Within r2SCAN+rVV10, P63mc AlN(11-20) on P63/mmc Ti(10-10), which rearranged (remark: this method missed its lab check) is found to have a zero-frequency relative permittivity of the film's bulk crystal in the out-of-plane direction of 7.74 and an electronic contribution to the film material's bulk dielectric constant along the normal of 4.19.
Within r2SCAN+rVV10, a cubic BN(110)/cubic NiSi2(110) stack (remark: this method missed its lab check) is found to have a zero-frequency relative permittivity of the film's bulk crystal in the out-of-plane direction of 6.94 and an electronic contribution to the film material's bulk dielectric constant along the normal of 4.47.